Simulation summary

Within r2SCAN+rVV10, the (31-1) surface of Mg2Sn2As3P (C2) is found to have a specific surface energy of 0.81 J/m2.